Computed values

## cubic In2O3, Tc_In defect, charge +2, spin 1, on the In site with 6 O at a mean 2.19 Å, about C2 symmetry, nucleus: In with 6 O at 2.12 to 2.31 Å, 3.38 Å from the atom with the most spin, mean of 2 alike
DD-PBE0 on HSE06 geometries results
CQ(¹¹⁵In): 131 MHz
Voronoi spin population of the atom: 0.008 electrons